Simulation summary

With MACE-MPA-0 (machine-learned potential), we obtain for Pt$_2$Ni$_3$ in Pm a formation energy of 0.0 eV per atom.
With BEEF-vdW, we obtain for Zr$_3$Ti$_3$N in P1 a formation energy of -0.5 eV per atom.